YbCu$_2$ in Imma, No. 74 | DFT-r2SCAN | one-dimensional r.m.s. amplitude of vibration of ytterbium atoms at 298 K: 0.092 Å | one-dimensional r.m.s. amplitude of vibration of copper atoms at 298 K: 0.102 Å
PtAsS$_4$ in C2/m, No. 12, at 600 K | r2SCAN+rVV10 | median speed of heat-carrying phonons along the highest-κ direction: 2.6 km/s | κ-weighted median phonon lifetime for transport along the most conductive direction: 5.2 ps
ordered Mg$_{0.25}$Hg$_{0.75}$Te in P-43m, No. 215 | HSE06+SOC | intrinsic Seebeck coefficient at 300 K with DOS scattering: -765 uV/K | intrinsic Seebeck coefficient at 600 K with DOS scattering: -368 uV/K | intrinsic Seebeck coefficient at 900 K with DOS scattering: -240 uV/K
K$_3$Co$_2$F$_7$ in C2, No. 5 | r2SCAN+U | one-dimensional r.m.s. amplitude of vibration of potassium atoms at 298 K: 0.122 Å | one-dimensional r.m.s. amplitude of vibration of cobalt atoms at 298 K: 0.079 Å | one-dimensional r.m.s. amplitude of vibration of fluorine atoms at 298 K: 0.127 Å
Ag$_2$HgSiTeSe$_3$ in Cm, No. 8, valence-band holes | HSE06+SOC | Seebeck coefficient α for a doping density of 1e+18/cm³ at 900 K: 333 uV/K | Seebeck coefficient α for a doping density of 1e+19/cm³ at 900 K: 502 uV/K | Seebeck coefficient α for a doping density of 1e+20/cm³ at 900 K: 311 uV/K | Seebeck coefficient α for a doping density of 1e+21/cm³ at 900 K: 122 uV/K
sarcopside-type Co$_3$(PO$_4$)$_2$ | r2SCAN+U | d$_{NN}$(P–O): 1.53 Å | d$_{NN}$(Co–O): 2.02 Å
LiBF$_4$·H$_2$O in Pnna, No. 52, B 1s core electrons, reference: ZrB2, in space group 191 | DFT-r2SCAN | core-level binding energy referenced to the VBM: 190.97 eV | XPS chemical shift: 3.07 eV | initial-state contribution to the core-level shift: -1.44 eV | final-state part of the XPS binding energy shift: 4.51 eV
C$_4$H$_7$ClN$_2$Na$_2$O$_4$S in Imma, No. 74, valence-band holes | r2SCAN+SOC | maximum S²σ/τ at 300 K: 6.6 ×10¹⁰ W/(m K² s) | maximum S²σ/τ at 600 K: 9.5 ×10¹⁰ W/(m K² s) | maximum S²σ/τ at 900 K: 11 ×10¹⁰ W/(m K² s)
Sc2Ti2O7 in C2/m | DFT-r2SCAN | one-dimensional r.m.s. amplitude of vibration of scandium atoms at 0 K: 0.041 Å | one-dimensional r.m.s. amplitude of vibration of titanium atoms at 0 K: 0.038 Å | one-dimensional r.m.s. amplitude of vibration of oxygen atoms at 0 K: 0.060 Å
CmHBr$_2$ in P6$_3$/mmc, No. 194, at 600 K | r2SCAN+rVV10 | lattice thermal conductivity (κ$_l$) along [100]: 4.8 W/m·K | phonon thermal conductivity along b: 4.8 W/m·K | lattice thermal conductivity κ$_l$ in the c direction: 0.51 W/m·K
BiTeI in P3m1, No. 156, valence-band holes | r2SCAN+SOC (remark: The undoped crystal's own electrons and holes change the coefficient by 10 μV/K or more up to 10¹⁹ per cm³ at 600 K and up to 10¹⁹ at 900 K, and the second set's often at heavier doping and lower temperature too. Those values, of which some even have their sign reversed, hang on the gap, and on giving electrons and holes the same relaxation time. r2SCAN usually makes a gap too narrow. HSE06 gives these bands a gap of 0.44 eV) | Seebeck coefficient α for a doping density of 1e+18/cm³ at 600 K: 128 uV/K | Seebeck coefficient α for a doping density of 1e+19/cm³ at 600 K: 326 uV/K | Seebeck coefficient α for a doping density of 1e+20/cm³ at 600 K: 180 uV/K | Seebeck coefficient α for a doping density of 1e+21/cm³ at 600 K: 80 uV/K
double perovskite Sr$_2$TbRuO$_6$, at 600 K | DFT-r2SCAN | median mean free path of heat-carrying phonons: 11 nm | median group velocity v$_g$ of the heat carriers: 2.8 km/s | median heat-carrier lifetime: 3.7 ps
BiMgVO$_5$ in P2$_1$/c, No. 14, at 600 K | DFT-r2SCAN | lattice thermal conductivity κ$_L$: 1.7 W/m·K | lattice thermal conductivity κ$_l$ in the absence of isotopic disorder: 1.7 W/m·K | lattice thermal conductivity at a crystallite size of 100 nm: 1.4 W/m·K | lattice thermal diffusivity α$_L$: 0.63 mm²/s | constant-volume heat capacity: 2.73 MJ/(m³ K) | heat-capacity-weighted anharmonic phonon linewidth as a percentage of frequency: 6.4
BiIn2S4 in P4/nnc | r2SCAN+rVV10 | vib. free energy (50 K): 32 meV per atom | vib. free energy (100 K): 27 meV per atom | vib. free energy (200 K): 5 meV per atom | vib. free energy (298 K): -27 meV per atom | vib. free energy (600 K): -167 meV per atom | vib. free energy (1000 K): -412 meV per atom
Ge4SiS6 in Cc | r2SCAN+rVV10 and r2SCAN (remark: signs depend on the cell's orientation) | piezoelectric matrix element e$_{31}$ (stress-charge form): 0.02 C m⁻² | piezoelectric matrix element e$_{32}$ (stress-charge form): -0.10 C m⁻² | piezoelectric matrix element e$_{33}$ (stress-charge form): 0.54 C m⁻² | piezoelectric matrix element e$_{35}$ (stress-charge form): 0.03 C m⁻²
VRuAs in F-43m, No. 216 | DFT-r2SCAN (remark: signs depend on the cell's orientation) | ionic contribution to the clamped EO tensor element r$_{41}$: -0.96 pm/V